Calculated properties

r²SCAN run on SnGeO4 (space group P-42_1m, #113) finished: formation energy per atom = -1.84 eV/atom
WC run on KNaAu2 (space group P4/mmm, #123) (remark: doubtful) finished: D(E) averaged from about 0.4 eV below to about 0.4 eV above E_F = 0.155 states/eV per atom
Stillinger-Weber (force field) run on Cd4TeSSe2 (space group P3m1, #156), superlattice with 1/1 periodicity finished: bulk modulus K = 51 GPa
PBE+D3(BJ) run on InTe, isolated sheet finished: a-axis length = 4.308 Å, average nearest-neighbour interatomic distance = 2.823 Å, vertical height h between the lowest and highest atoms = 5.609 Å
PBE run on In2GaAlAs4 (space group Pmm2, #25) (remark: doubtful: the gap is so narrow that the bands may be crossed or inverted) finished: calculated band gap E_g = 0.05 eV
PBE+D3(BJ) run on Sc2SeTe2, isolated sheet, two monolayers stacked with a 180° twist, tellurium above selenium finished: interlayer binding energy E_b of the two sheets = 0.270 J/m2
PBE run on Li2CuAgF4 (space group P-3m1, #164), superlattice with 2/2 periodicity finished: D(E) averaged from about 0.4 eV below to about 0.4 eV above E_F = 0.219 states/eV per atom
SevenNet-0 (machine-learned potential) run on Ga2AlInSb4 (space group Pmm2, #25), superlattice with 1/1 periodicity finished: mean atomic volume = 31.7 Å³/atom
LDA+U run on ThAu (space group Cmcm, #63) finished: D(E) averaged from about 0.4 eV below to about 0.4 eV above E_F = 0.987 states/eV per atom
PBEsol run on SnBiSbTe4, isolated sheet, two monolayers stacked with a 180° twist, tellurium above antimony finished: electron affinity = 4.41 eV
PET-OMAD-S (machine-learned potential) run on Li4In2SbAs (space group P4/mmm), 1 + 1 superlattice (remark: doubtful: it relaxed to a cell whose proportions differ from the given one's by over 8%) finished: bulk modulus K = 39 GPa
PET-OMat-S (machine-learned potential) run on Cs2Pb2Br3Cl3 (space group R-3m, #166), superlattice with 1/1 periodicity finished: mean atomic volume = 40.5 Å³/atom
PET-OMAD-S (machine-learned potential) run on GeBiSbTe4, isolated sheet (remark: doubtful: it includes the strain energy of another functional's geometry) finished: formation energy per atom = -0.11 eV/atom
PBE0@PBE run on Sn2S3Te (space group C2, #5) finished: calculated band gap E_g = 3.01 eV
PBE run on Cd2ZnHgS2Se2 (space group Pm, #6), superlattice with 1/1 periodicity finished: formation energy per atom = -0.53 eV/atom
PBEsol run on Cs2Sn2IBr4Cl (space group P4/mmm), 1 + 1 superlattice finished: formation energy per atom = -1.34 eV/atom
PBE+D3(BJ) run on VS2, isolated sheet, parallel-stacked bilayer with S directly above non-interfacial S finished: D(E) averaged from about 0.2 eV below to about 0.2 eV above E_F = 0.697 states/eV per atom, interlayer binding energy E_b of the two sheets = 0.598 J/m2
rev-vdW-DF2 run on BN, isolated sheet, two monolayers in the same orientation, nitrogen above boron finished: a-axis length = 2.510 Å, average nearest-neighbour interatomic distance = 1.449 Å, vertical height h between the lowest and highest atoms = 3.282 Å, distance between the centres of the two layers = 3.281 Å
HSE06@PBE run on Al2TeSe, isolated sheet, two monolayers stacked with a 180° twist, selenium above tellurium (remark: doubtful) finished: ionization energy = 5.39 eV
HSE06 run on InS, isolated sheet, bilayer, 180° twist, S on top of S finished: electron affinity = 4.30 eV
LDA run on WSe2, isolated sheet, parallel bilayer, Se-on-Se stacking finished: calculated E_g^dir = 1.724 eV
GLLB-SC run on Al2PAs (space group P-4m2) finished: hole effective mass (harmonic mean over directions) = 0.335 m₀
PBE run on TaNb5C6 (space group P-62m) finished: D(E) averaged from about 0.4 eV below to about 0.4 eV above E_F = 0.454 states/eV per atom
rev-vdW-DF2 run on PbSb2Te4, isolated sheet, parallel-stacked bilayer with Te directly above non-interfacial Te finished: a-axis length = 4.375 Å, average nearest-neighbour interatomic distance = 3.102 Å, vertical height h between the lowest and highest atoms = 25.21 Å, distance between the centres of the two layers = 13.97 Å